First-principles data

crystal, space group, method, ΔH_f [eV/atom]
orthorhombic Ba2 Nb1 O6 Sc1, Amm2, PBEsol, -3.22